{"compound": "Ag2AuIn", "space_group": "P3m1", "system": "(11-20) surface, 7.5 Å film", "method": "r2SCAN", "work function [eV]": 4.3}
{"compound": "AsSn3Te2", "system": "(110) slab, thickness t ≈ 12 Å (ordered-cell indices), Ti substitution at the outermost Sn sites", "method": "PBEsol", "work function [eV]": 4.0}
{"compound": "intermetallic Sc4RhNi2", "space_group": "R-3m, No. 166", "system": "(0001) surface, slab thickness = 14.4 Å", "method": "r2SCAN", "work function [eV]": 2.6}
{"compound": "CaYPt2", "space_group": "Amm2", "system": "(110) surface, 10.0 Å film", "method": "r2SCAN", "work function [eV]": 3.2}
{"compound": "Y3NiSn5", "space_group": "P-62m", "system": "(10-10) surface, 13.3 Å film", "method": "r²SCAN+rVV10", "work function [eV]": 3.3}
{"compound": "Zr2Ru3PdSi3", "space_group": "Amm2", "system": "(110) surface, 7.1 Å film", "method": "r2SCAN", "work function [eV]": 4.1}
{"compound": "intermetallic LaYAgCu", "space_group": "F-43m, No. 216", "system": "(110) surface, slab thickness = 7.6 Å", "method": "PBEsol", "work function [eV]": 3.1}
{"compound": "Ag2TcBr6", "space_group": "R-3", "system": "sheet, 2 layers", "method": "r2SCAN", "work function [eV]": 6.0}
{"compound": "intermetallic Cu2InSn", "space_group": "Pmmn, No. 59", "system": "(100) surface, slab thickness = 4.1 Å", "method": "PBEsol", "work function [eV]": 4.4}
{"compound": "intermetallic TaWCo4", "space_group": "P6_3mc, No. 186", "system": "(10-10) surface, slab thickness = 8.1 Å", "method": "PBEsol", "work function [eV]": 4.5}
{"compound": "intermetallic Ag2Cu3In", "space_group": "Cm, No. 8", "system": "(010) surface, slab thickness = 6.1 Å", "method": "HSE06", "work function [eV]": 4.2}
{"compound": "intermetallic PtNiAl2", "system": "(110) slab, with a thickness of about 8 Å", "method": "HSEsol", "work function [eV]": 4.9}
{"compound": "ZrTi3N2", "space_group": "Amm2", "system": "(010) surface, 6.9 Å film", "method": "PBEsol", "work function [eV]": 3.6}
{"compound": "intermetallic Ti2Mo5", "space_group": "R-3m, No. 166", "system": "(0001) surface, slab thickness = 19.1 Å", "method": "rMS-RPBEl", "work function [eV]": 3.8}
{"compound": "TiVC2 (titanium vanadium carbide)", "space_group": "P6_3/mmc, No. 194", "system": "(11-20) surface, slab thickness = 6.0 Å", "method": "HSE06", "remark": "doubtful: the cells may be in different spin or electronic states, so their differences needn't come from the stated change", "work function [eV]": 3.7}
{"compound": "MgZr2In", "space_group": "I4/mmm", "system": "(100) surface, 6.5 Å film", "method": "PBEsol", "work function [eV]": 3.8}